Simulation summary

## TiMo2GaC2 (P63/mmc)
vdW-DF3-opt1 results
N(E) within ~0.4 eV of EF: 0.441 states/eV per atom

## C5Sn3 (R3m)
r2SCAN meta-GGA results
formation energy from the elements: 1.31 eV atom⁻¹

## MgMoN2 (P63/mmc), +2% uniaxial strain along [0001], other dimensions held
DD-r2SCANH results
calculated minimum direct energy gap: 2.324 eV

## Pt5In (P-62m), -1.6% biaxial strain in the (0001) plane
HSE06 hybrid DFT results
N(E) within ~0.2 eV of EF: 0.662 states/eV per atom
energy difference ΔE with respect to the unstrained lattice: 9.182 meV atom⁻¹
⟨σ∥⟩ (tension positive): -6.470 GPa

## La3FeO (Pm-3m)
LDA+U results
remark: doubtful
volume: 23.7 Å³/atom

## TaIrRhNi (Pmmm)
DFT (PBEsol) results
N(E) within ~0.2 eV of EF: 0.795 states/eV per atom
mean magnitude of the group velocity on the Fermi surface: 2.885 10⁵ m/s
shear modulus (VRH average): 148.3 GPa
Young's modulus (Voigt–Reuss–Hill average): 380.7 GPa
direction-averaged ωp: 4.392 eV
⟨ρλ⟩ (orientational average): 9.809 10⁻¹⁶ Ω m²

## MgNi2P2 (I4/mmm)
r2SCAN meta-GGA results
ρ × λ parallel to the c axis: 8.483 10⁻¹⁶ Ω m²

## Ba2Ag5LaSe5S (Cm), +1% biaxial strain in the (010) plane
r2SCAN meta-GGA results
remark: without LO-TO splitting
ω_max(Γ): 223 cm^-1

## Zr3Pt2RuZn3 (P-62m)
HSE06 hybrid DFT results
N(E) within ~0.2 eV of EF: 0.602 states/eV per atom

## Hf2PtS6 (P-3m1), +2% uniaxial strain along [11-20]
r2SCAN+D3(BJ) results
volume: 21.3 Å³/atom

## Ba2SrW2O9 (R-3m)
SOGGA11 results
calculated band-gap energy: 3.02 eV

## SnSeS4 (P2/m), at 4 GPa
r2SCAN+rVV10 results
volume: 20.2 Å³/atom

## barium disilicide (BaSi2) (P6/mmm), +1% uniaxial strain along [11-20], other dimensions held
BEEF-vdW results
lowest optical-branch frequency at the BZ center (negative for an imaginary mode): -77.16 cm^-1

## SrPtZn2Si (I4mm)
DFT (PBEsol) results
lowest optical-branch frequency at the BZ center (negative for an imaginary mode): 80.99 cm^-1
phonon-limited basal-plane resistivity at 300 K: 21.07 μΩ cm
phonon-limited resistivity along the c axis at 300 K: 12.31 μΩ cm
EPC constant λ: 0.357
electronic MFP λe (T = 300 K): 10.55 nm

## LiRhF4 (Cmmm)
r2SCAN+D3(BJ) results
lowest optical-branch frequency at the BZ center (negative for an imaginary mode): 51.74 cm^-1

## Nb8Te3S (I4mm)
rVV10 results
formation energy from the elements: -0.35 eV atom⁻¹

## CaCu2SiS4 (I-42m), +1.6% uniaxial strain along [100]
r2SCAN meta-GGA results
low-frequency dielectric constant: 10.2

## Hf2GaC (R-3m)
r2SCAN+rVV10 results
N(E) within ~0.2 eV of EF: 0.251 states/eV per atom
mean magnitude of the group velocity on the Fermi surface: 6.721 10⁵ m/s

## MgY2ScP (P4/mmm)
HSE06 hybrid DFT results
compression modulus: 61 GPa

## ScGa3Al2 (P-3m1)
r2SCAN meta-GGA results
formation energy from the elements: -0.26 eV atom⁻¹

## SnFe3Ge2 (P6/mmm), -0.5% uniaxial strain along [11-20]
DFT (PBEsol) results
lowest optical-branch frequency at the BZ center (negative for an imaginary mode): 87.96 cm^-1

## cadmium cyanamide (CdCN2) (R-3m)
AM05 results
volume: 8.7 Å³/atom

## CdPb4S5 (Immm)
N12-SX results
calculated minimum direct energy gap: 1.429 eV

## Ag3AlGa2O6 (C2/m), -1% uniaxial strain along [001]
DD-r2SCANH results
calculated minimum direct energy gap: 2.995 eV